Computed values

Task: estimate the r²SCAN on HSE06 geometries result for a Fe-on-Ga substitution paired with interstitial H in wurtzite GaN in P63mc, no. 186 (charge 0, spin 2, about Cs symmetry, nucleus: Ga with 4 N at 1.92 to 1.96 Å, 3.4 Å from the atom with the most spin).
Answer: e²qQ/h for ⁶⁹Ga -5.21 MHz and Voronoi spin population of the atom 0.011 electrons

Q: What does r²SCAN+rVV10 give for HF adsorbed on Si(100)-(2×1), with one F on each dimer atom (coverage 0.85 per nm², intact)?
A: The shortest H-bond donated by the adsorbate (F–H···F, H···acceptor distance) is 1.93 Å and the largest adsorption-induced change in F-H bond length is 0.011 Å.

Task: estimate the r²SCAN+rVV10 result for the reaction O-GaMe2* + H → O-GaMe(CH2)* + H2 (hydrogen abstraction by a radical; following O-H* + GaMe3 → O-GaMe2* + CH4; the grafted Ga is bonded to one O and one OH of the surface) on low-cristobalite SiO2(101) carrying 4.9 single (Q³) SiOH groups per 100 Å² (1.63 nm² cell).
Answer: highest occupied orbital energy E_HOMO of the unreacted slab (vacuum level at zero) -6.75 eV, E_LUMO − E_vac of the slab before reaction -1.49 eV and change in the slab's outward dipole per supercell on going from the initial surface to the saddle point -0.09 e Å

Task: estimate the HSE06 on r²SCAN geometries result for a Zn atom (bonded to 4 O; 2.86 Å from the defect) at an O vacancy holding one H (charge +1; as H on metal; the missing O was bonded to 1 In, 1 Ga and 2 Zn; nearest metals Zn at 2.1 Å, Ga at 2.1 Å, In at 2.1 Å, Zn at 2.3 Å and Zn at 3.3 Å) in amorphous InGaZnO4 (remark: such values missed their lab check; a learned potential made the glass).
Answer: C_Q(⁶⁷Zn) 22.2 MHz

Q: What does PBEsol ΔSCF on r²SCAN+rVV10 geometries give for a C atom (in C5H5Ru; bonded to H, 2 C and Ru; one of 5 alike) of the adsorbed product of the step RuCp2 → Ru(C5H5)* + C5H5* on (2×2)-O_hcp/Ru(0001) at θ_O = 0.25 (coverage 0.99 per nm²) (remark: its lab check passed, but had no case like this; the product may have lower forms)?
A: The C 1s binding energy (referenced to the Fermi level, calibrated to one measured line) is 284.60 eV.

Task: estimate the DFT-r2SCAN result for Ta in Im-3m, no. 229 (in biaxial tension in (111), equal strains in the plane, free along its normal).
Answer: strain along the plane normal under 0.8% biaxial strain -0.8 %, strain along the plane normal under 2% biaxial strain -2.1 %, strain along the plane normal under 4% biaxial strain -4.5 % and strain along the plane normal under 6% biaxial strain -6.2 %

Task: estimate the RPBE result for Σ3 [1-10]((7 7 -11)/(-5 -5 13)) asymmetric tilt GB of fcc Al (remark: the same calculation in r2SCAN missed its lab check).
Answer: grain boundary energy 0.381 J m⁻²

Q: What does HSE06 on r²SCAN geometries give for an O atom (bonded to 2 Ga and 1 Zn; 3.17 Å from the defect) at interstitial H (charge +1; as a hydroxyl; nearest metals Zn at 2.3 Å, Zn at 2.4 Å, Ga at 2.5 Å, Zn at 2.5 Å and Zn at 2.6 Å) in amorphous Ga-Zn oxide (Ga:Zn = 1:2) (remark: such values missed their lab check; a learned potential made the glass)?
A: The ¹⁷O C_Q is 5.87 MHz.

Q: What does PBE0-D3(BJ)//ωB97X-D3(BJ) give for the gas-phase dissociative electron attachment e⁻ + GaMe2(O2CH) → GaMe(O2CH)⁻ + CH3 (remark: not checked against measurements)?
A: The Eth (thermochemical, 0 K) is 1.68 eV.

Task: estimate the transition-state theory on optB88-vdW//r²SCAN+rVV10 result for the reaction O-H* + SiMe3(OMe) → O-SiMe3* + MeOH (SiMe3(OMe) = methoxytrimethylsilane) on a-Al2O3 slab with 7.2 surface OH per nm² (1.11 nm² cell, gas at 10 Pa) (remark: r2SCAN+rVV10 missed its lab check on sticking probabilities; crowded by its periodic images; one patch of a glass that a learned potential made; the slab has a lower form).
Answer: log10 of the net turnover frequency in s⁻¹ at 150 °C, neglecting competing reactions -4.0, log10 of the net turnover frequency in s⁻¹ at 250 °C, neglecting competing reactions -3.7, log10 of the net turnover frequency in s⁻¹ at 350 °C, neglecting competing reactions -3.4 and log10 of the net turnover frequency in s⁻¹ at 450 °C, neglecting competing reactions -3.2

Task: estimate the DFT-r2SCAN result for a Sn-on-Si substitution in β-Si3N4 in P63/m, no. 176 (remark: this charge state isn't settled).
Answer: shortest Sn–N bond length, q = +1 1.95 Å and off-center distance of the Sn dopant, charge state +1 0.09 Å

Q: What does rev-vdW-DF2 give for an adlayer of atomic O on Si-terminated ZrSi2(021) (axes c < a < b) (0.92 nm² cell) (remark: the surface itself rearranges; lies above a mixture of thinner and denser layers in rev-vdW-DF2)?
A: The work function at an adsorbate density of 13.1 nm⁻² is 5.27 eV and the q_Bader per adsorbate (average, 13.1 nm⁻²) is -1.50 e.

Q: What does ωB97M-V//ωB97X-D3(BJ) give for the gas-phase dissociation MoCl5(SMe)⁻ → MoCl5⁻ + SMe (remark: not checked against measurements; far from the other functionals)?
A: The ΔE of dissociation at 0 K is 0.83 eV.

Task: estimate the transition-state theory on optB88-vdW//r²SCAN+rVV10 result for the reaction [C6H5N]H* + Ru(EtCp)2 → [C6H5N]Ru(EtCp)* + EtCpH (Ru(EtCp)2 = bis(ethylcyclopentadienyl)ruthenium) at a full inhibitor layer of aniline (bound by aniline → C6H6N* + ½ H2; 2.6 per nm²) on clean Mo(110) (1.54 nm² cell, gas at 10 Pa) (remark: not checked against measurements; with estimated vibrations).
Answer: log10 of the surface reaction rate constant relative to the adsorbed state, k in s⁻¹, T = 250 °C -16.2

Task: estimate the r²SCAN+rVV10 result for tetragonal (P4mm) PbTiO3(001) sandwiched between SrO-terminated SrRuO3(001) electrodes under short-circuit conditions (17 cation planes thick, ending in TiO2, cubic perovskite SrRuO3 strained to fit the film, abrupt single-domain model, with Hf in place of all the outermost cations at its top interface) (remark: not checked against measurements; sensitive to spin; a band edge is near the Fermi level in r2SCAN+rVV10, so carriers may spill into the film; carriers spilled into the film in r2SCAN+rVV10, so barriers and fields reflect a pinned band edge, not the interface).
Answer: ferroelectric modulation of the two-interface mean electron barrier (P↑ minus P↓) 0.60 eV

Q: What does rev-vdW-DF2 give for substitutional Ta at the Al site 2.2 Å below the Al/Ir-terminated IrAl(110) surface (remark: this method missed its lab check on pure metals)?
A: The Ta_Al defect formation energy with chemical potentials from solid Ta and solid Al is 0.66 eV and the E_seg (vs. equivalent site 4.4 Å deep, negative when this site is preferred) is -0.64 eV.